When the lanthanum ruthenium indium silicide La2Ru6InSi3 in Pmm2, #25 is calculated with PBEsol, the average DOS within approximately ±0.4 eV of the Fermi level is 0.819 states/eV per atom.

When HfSSe3Ti in P3m1, #156 is calculated with rev-vdW-DF2, the average DOS within approximately ±0.4 eV of the Fermi level is 0.225 states/eV per atom.

We ran PBE on the titanium niobium tungsten carbide TiNb5W2C4 in Pm, #6 (+1.6% axial strain along [001] at fixed cross-section) and found that its average DOS within approximately ±0.4 eV of the Fermi level is 0.435 states/eV per atom.

We ran PBEsol on ZrSiCSn in P3m1 (on the lattice of GeSiCSn) and found that its average DOS within approximately ±0.4 eV of the Fermi level is 0.724 states/eV per atom.

We ran PBEsol on the hafnium molybdenum nitride HfMo2N3 in P-6m2, #187 ((0001) in-plane biaxial strain of -2.4%) and found that its average DOS within approximately ±0.4 eV of the Fermi level is 0.375 states/eV per atom, its strain energy per atom is 24.61 meV per atom and its average of the two in-plane principal stresses (tension taken as positive) is -16.27 GPa.

We ran PBEsol on WMo2N3 in P-6m2 (-2% uniaxial strain along [0001]) and found that its average DOS within approximately ±0.4 eV of the Fermi level is 0.435 states/eV per atom, its strain energy per atom is 9.013 meV per atom and its tension-positive uniaxial stress is -14.24 GPa.

We ran PBE on the platinum nickel germanide PtNiGe in Pm, #6 and found that its average DOS within approximately ±0.4 eV of the Fermi level is 0.296 states/eV per atom.

When ZrN (zirconium nitride) in P63/mmc, #194 (NiAs-type input structure) is calculated with PBE, the average DOS within approximately ±0.4 eV of the Fermi level is 0.367 states/eV per atom.

We ran SCAN on Ga6NP3Sb2 in P3m1 (on the lattice of Al6NP3Sb2) (remark: doubtful) and found that its average DOS within approximately ±0.4 eV of the Fermi level is 0.070 states/eV per atom.

When Ta3WC4 in C2/c is calculated with r2SCAN, the average DOS within approximately ±0.4 eV of the Fermi level is 0.300 states/eV per atom.

We ran LDA on S3Se5Sn2W2 in P3m1, #156 (external pressure of 2 GPa) and found that its average DOS within approximately ±0.4 eV of the Fermi level is 0.293 states/eV per atom.

When C3Ge3Si5Sn in P3m1, #156 (+1% strain applied along the [0001] axis) is calculated with GFN1-xTB (tight binding), the average DOS within approximately ±0.4 eV of the Fermi level is 0.109 states/eV per atom, the strain energy per atom is 1.010 meV per atom and the tension-positive uniaxial stress is 1.816 GPa.